Simulation summary

SnNiCu [I4/mmm]; DFT (PBE); ρλ figure of merit for basal-plane transport: 8.677 10⁻¹⁶ Ω m²; ρ × λ parallel to the c axis: 16.06 10⁻¹⁶ Ω m²; isotropic Poisson ratio (VRH): 0.338; isotropic aggregate V_P: 4.477 km s⁻¹; aggregate shear-wave velocity V_S: 2.217 km s⁻¹; Θ_D (elastic): 299.3 K
Ti3Ni [R-3m]; DFT (PBEsol); ρλ figure of merit for basal-plane transport: 6.643 10⁻¹⁶ Ω m²; ρ × λ parallel to the c axis: 17.12 10⁻¹⁶ Ω m²
TiTaB2 [R-3m]; DFT (PBE); ρλ figure of merit for basal-plane transport: 9.018 10⁻¹⁶ Ω m²; ρ × λ parallel to the c axis: 8.965 10⁻¹⁶ Ω m²
3R-CaGe2 [R-3m]; DFT (PBE); ρλ figure of merit for basal-plane transport: 76.46 10⁻¹⁶ Ω m²; ρ × λ parallel to the c axis: 50.18 10⁻¹⁶ Ω m²
CdZr2 [I4/mmm]; DFT (PBEsol); ρλ figure of merit for basal-plane transport: 12.16 10⁻¹⁶ Ω m²; ρ × λ parallel to the c axis: 15.42 10⁻¹⁶ Ω m²
RuCu [P-6m2]; DFT (PBEsol); ρλ figure of merit for basal-plane transport: 4.172 10⁻¹⁶ Ω m²; ρ × λ parallel to the c axis: 5.860 10⁻¹⁶ Ω m²
CdAg2Au [P3m1]; DFT (PBE); ρλ figure of merit for basal-plane transport: 9.708 10⁻¹⁶ Ω m²; ρ × λ parallel to the c axis: 10.98 10⁻¹⁶ Ω m²
alpha-Ta2C [P-3m1]; DFT (PBE); ρλ figure of merit for basal-plane transport: 24.90 10⁻¹⁶ Ω m²; ρ × λ parallel to the c axis: 19.91 10⁻¹⁶ Ω m²
hafnium nitride [P63/mmc]; DFT (PBE); ρλ figure of merit for basal-plane transport: 27.30 10⁻¹⁶ Ω m²; ρ × λ parallel to the c axis: 6.095 10⁻¹⁶ Ω m²
Ca2P [R-3m]; PBE+D3(BJ); ρλ figure of merit for basal-plane transport: 30.63 10⁻¹⁶ Ω m²; ρ × λ parallel to the c axis: 34.05 10⁻¹⁶ Ω m²
AlRe2 [I4/mmm], at the lattice parameters of Au2Al; DFT (PBEsol); ρλ figure of merit for basal-plane transport: 11.80 10⁻¹⁶ Ω m²; ρ × λ parallel to the c axis: 8.377 10⁻¹⁶ Ω m²
infinite-layer CuCaO2; DFT (PBE); ρλ figure of merit for basal-plane transport: 12.66 10⁻¹⁶ Ω m²; ρ × λ parallel to the c axis: 991.9 10⁻¹⁶ Ω m²
NbVC2 [P-6m2]; DFT (PBEsol); ρλ figure of merit for basal-plane transport: 10.64 10⁻¹⁶ Ω m²; ρ × λ parallel to the c axis: 5.659 10⁻¹⁶ Ω m²
AlCu [P-6m2]; DFT (PBE); ρλ figure of merit for basal-plane transport: 12.45 10⁻¹⁶ Ω m²; ρ × λ parallel to the c axis: 12.19 10⁻¹⁶ Ω m²
WC-type molybdenum phosphide, under 4.5 GPa pressure; r2SCAN+rVV10; ρλ figure of merit for basal-plane transport: 12.85 10⁻¹⁶ Ω m²; ρ × λ parallel to the c axis: 9.089 10⁻¹⁶ Ω m²
AlAg [P3m1], at the lattice parameters of CoAl; DFT (PBEsol); ρλ figure of merit for basal-plane transport: 11.55 10⁻¹⁶ Ω m²; ρ × λ parallel to the c axis: 11.09 10⁻¹⁶ Ω m²
α-titanium, under 8 GPa pressure; DFT (PBEsol); ρλ figure of merit for basal-plane transport: 11.95 10⁻¹⁶ Ω m²; ρ × λ parallel to the c axis: 9.076 10⁻¹⁶ Ω m²
Ru2NiAg [R-3m], on the lattice of Ru2NiCu; DFT (PBEsol); ρλ figure of merit for basal-plane transport: 4.711 10⁻¹⁶ Ω m²; ρ × λ parallel to the c axis: 8.295 10⁻¹⁶ Ω m²
SbI2 [I4/mmm]; vdW-DF-cx; ρλ figure of merit for basal-plane transport: 15.37 10⁻¹⁶ Ω m²; ρ × λ parallel to the c axis: 27.60 10⁻¹⁶ Ω m²
CuPt [I41/amd], at the lattice parameters of NiCu; DFT (PBE); ρλ figure of merit for basal-plane transport: 11.02 10⁻¹⁶ Ω m²; ρ × λ parallel to the c axis: 9.214 10⁻¹⁶ Ω m²
vanadium diselenide [P-3m1]; PBE+D3(BJ) (remark: not the ground state); ρλ figure of merit for basal-plane transport: 12.32 10⁻¹⁶ Ω m²
diplatinum silicide [I4/mmm], under 5 GPa pressure; DFT (PBE); ρλ figure of merit for basal-plane transport: 17.43 10⁻¹⁶ Ω m²; ρ × λ parallel to the c axis: 6.290 10⁻¹⁶ Ω m²
fct PtCo, ↑↓↑↓ spin stacking of (001) planes; DFT (PBE); ρλ figure of merit for basal-plane transport: 7.717 10⁻¹⁶ Ω m²; ρ × λ parallel to the c axis: 10.07 10⁻¹⁶ Ω m²; total energy with respect to the ferromagnetically initialised solution: 34.08 meV per Co atom
RuCo2Ni [P4/mmm]; DFT (PBE); ρλ figure of merit for basal-plane transport: 6.026 10⁻¹⁶ Ω m²; ρ × λ parallel to the c axis: 6.058 10⁻¹⁶ Ω m²
Ta2HfC3 [I4/mmm]; DFT (PBEsol); ρλ figure of merit for basal-plane transport: 9.383 10⁻¹⁶ Ω m²; ρ × λ parallel to the c axis: 8.601 10⁻¹⁶ Ω m²; isotropic Poisson ratio (VRH): 0.213; isotropic aggregate V_P: 6.598 km s⁻¹; aggregate shear-wave velocity V_S: 3.985 km s⁻¹; Θ_D (elastic): 584.0 K
cobalt aluminide [R-3m]; DFT (PBE); ρλ figure of merit for basal-plane transport: 8.473 10⁻¹⁶ Ω m²; ρ × λ parallel to the c axis: 14.70 10⁻¹⁶ Ω m²
hexagonal close-packed cadmium; DFT-LDA; ρλ figure of merit for basal-plane transport: 11.87 10⁻¹⁶ Ω m²; ρ × λ parallel to the c axis: 12.32 10⁻¹⁶ Ω m²
PtLi [P-6m2]; WC; ρλ figure of merit for basal-plane transport: 7.185 10⁻¹⁶ Ω m²; ρ × λ parallel to the c axis: 32.11 10⁻¹⁶ Ω m²
NbTiN2 [P-6m2]; DFT (PBEsol); ρλ figure of merit for basal-plane transport: 9.949 10⁻¹⁶ Ω m²; ρ × λ parallel to the c axis: 21.89 10⁻¹⁶ Ω m²
MoTaC2 [P-3m1]; DFT (PBE); ρλ figure of merit for basal-plane transport: 8.715 10⁻¹⁶ Ω m²; ρ × λ parallel to the c axis: 9.665 10⁻¹⁶ Ω m²
PbPt [P63/mmc]; DFT (PBEsol); ρλ figure of merit for basal-plane transport: 8.565 10⁻¹⁶ Ω m²; ρ × λ parallel to the c axis: 14.80 10⁻¹⁶ Ω m²
TaNbN2 [P-3m1], at the lattice parameters of HfTaN2; DFT (PBEsol); ρλ figure of merit for basal-plane transport: 13.14 10⁻¹⁶ Ω m²; ρ × λ parallel to the c axis: 16.40 10⁻¹⁶ Ω m²